{"formula": "orthorhombic W₂MoGe₂Si₄", "sg": "Fmm2", "case": "neutral vacant Ge site, supercell size: 27 atoms, reference: pure elements", "xc": "r2SCAN+SOC", "remark": "doubtful: it includes the strain energy of another functional's geometry", "formation energy [eV]": 1.58}
{"formula": "BaSnF4", "sg": "P4/nmm", "case": "neutral Sn vacancy, 24-atom cell, from the pure elements", "xc": "rev-vdW-DF2", "formation energy [eV]": 2.38}